DFT results

Mg<sub>4</sub>O<sub>5</sub>V (space group I4/m); optB88-vdW (remark: not the ground state; doubtful: it includes the strain energy of another functional's geometry); ΔH<sub>f</sub>: -2.83 eV atom⁻¹
C<sub>3</sub>HfSi<sub>2</sub> (space group Imm2); r2SCAN+D3(BJ); ΔH<sub>f</sub>: -0.22 eV atom⁻¹
BaCoO<sub>8</sub>Se<sub>2</sub> (space group C2/m); WC (remark: doubtful: it includes the strain energy of another functional's geometry); ΔH<sub>f</sub>: -1.17 eV atom⁻¹
Al<sub>3</sub>Si<sub>2</sub>Y<sub>2</sub> (space group C2/m); PBEsol; ΔH<sub>f</sub>: -0.61 eV atom⁻¹
Al<sub>2</sub>Ir<sub>3</sub>Mn (space group P-3m1); HSE06 (remark: doubtful: it includes the strain energy of another functional's geometry); ΔH<sub>f</sub>: -0.95 eV atom⁻¹
Sc2Ni2Zn (space group Immm); r²SCAN; ΔH<sub>f</sub>: -0.51 eV atom⁻¹
As<sub>2</sub>Be<sub>2</sub>Sb<sub>2</sub>SiSn (space group P1); r2SCAN+SOC (remark: doubtful: it includes the strain energy of another functional's geometry); ΔH<sub>f</sub>: -0.10 eV atom⁻¹
BrCl<sub>3</sub>I<sub>2</sub>Rb<sub>2</sub>Te (space group Cm); r²SCAN; ΔH<sub>f</sub>: -1.30 eV atom⁻¹
CaNbO<sub>3</sub> (space group R3c); r2SCAN+D3(BJ)-ATM; ΔH<sub>f</sub>: -3.07 eV atom⁻¹
PdTaZn<sub>2</sub> (space group P4/mmm); r²SCAN; ΔH<sub>f</sub>: -0.25 eV atom⁻¹
Nb2Fe (space group I4/mcm); r²SCAN; ΔH<sub>f</sub>: 0.11 eV atom⁻¹
NbRu<sub>5</sub>Si<sub>4</sub> (space group P4/mmm); r2SCAN+rVV10 (remark: doubtful: it includes the strain energy of another functional's geometry); ΔH<sub>f</sub>: -0.60 eV atom⁻¹
AsCaCdNZn (space group P2<sub>1</sub>/m); PBEsol; ΔH<sub>f</sub>: -0.42 eV atom⁻¹
Ag<sub>3</sub>Cu<sub>7</sub> (space group P4mm); MACE-MPA-0 (machine-learned potential); ΔH<sub>f</sub>: 0.06 eV atom⁻¹
CaCoSb<sub>2</sub> (space group P4/nmm); r2SCAN+rVV10 (remark: doubtful: it includes the strain energy of another functional's geometry); ΔH<sub>f</sub>: -0.49 eV atom⁻¹
Y2Pd5Si2 (space group P4/mmm); PBEsol; ΔH<sub>f</sub>: -0.99 eV atom⁻¹
MgTe (space group Pmmn); LDA (remark: doubtful: it includes the strain energy of another functional's geometry); ΔH<sub>f</sub>: -0.76 eV atom⁻¹ [observed: MgTe (wurtzite (B4), P63mc): formation enthalpy = -208 kJ/mol (298 K)]
Ni<sub>2</sub>PdSi<sub>4</sub> (space group R-3m); SevenNet-l3i5 (machine-learned potential); ΔH<sub>f</sub>: -0.42 eV atom⁻¹
AlF<sub>5</sub>V (space group Immm); PBEsol; ΔH<sub>f</sub>: -3.01 eV atom⁻¹
Mg4ZnS3Se2 (space group Cm); LDA (remark: doubtful: it includes the strain energy of another functional's geometry); ΔH<sub>f</sub>: -1.21 eV atom⁻¹
Al<sub>4</sub>AsGa<sub>3</sub>InSb<sub>7</sub> (space group P1); PET-OMAD-S (machine-learned potential); ΔH<sub>f</sub>: -0.13 eV atom⁻¹
ordered Sn<sub>0.8</sub>Ge<sub>0.2</sub>Se<sub>2</sub> (space group C2/m); r2SCAN+D3(BJ); ΔH<sub>f</sub>: -0.38 eV atom⁻¹
Mn<sub>6</sub>MoSi<sub>3</sub>W<sub>2</sub> (space group C2/m); HSE06; ΔH<sub>f</sub>: 0.53 eV atom⁻¹
Al<sub>7</sub>As<sub>5</sub>Sb<sub>2</sub> (space group Imm2); MS1 (remark: doubtful: it includes the strain energy of another functional's geometry); ΔH<sub>f</sub>: -0.48 eV atom⁻¹
Al<sub>5</sub>Ni<sub>2</sub>RuTi<sub>2</sub> (space group P4/mmm); MACE-MPA-0 (machine-learned potential); ΔH<sub>f</sub>: -0.57 eV atom⁻¹
CoNi<sub>2</sub>Pt<sub>3</sub> (space group Cmmm); WC (remark: doubtful: it includes the strain energy of another functional's geometry); ΔH<sub>f</sub>: -0.08 eV atom⁻¹
Co<sub>2</sub>Ga<sub>3</sub>Ti<sub>3</sub> (space group P-62m); PET-OMat-S (machine-learned potential); ΔH<sub>f</sub>: -0.48 eV atom⁻¹
Ba<sub>2</sub>CoO<sub>6</sub>U (space group Fm-3m); HSE06 (remark: doubtful: it includes the strain energy of another functional's geometry); ΔH<sub>f</sub>: -2.77 eV atom⁻¹
Sn2GeSi4C3 (space group Cm); HSE06 (remark: doubtful: it includes the strain energy of another functional's geometry); ΔH<sub>f</sub>: 0.36 eV atom⁻¹
FeTi<sub>3</sub> (space group Pm-3n); AM05 (remark: doubtful: it includes the strain energy of another functional's geometry); ΔH<sub>f</sub>: -0.06 eV atom⁻¹
B<sub>3</sub>LiN<sub>6</sub>Sr<sub>4</sub> (space group Im-3m); PET-OMAD-S (machine-learned potential); ΔH<sub>f</sub>: -1.18 eV atom⁻¹
Ni2AuCu8 (space group C2/m); r²SCAN; ΔH<sub>f</sub>: 0.02 eV atom⁻¹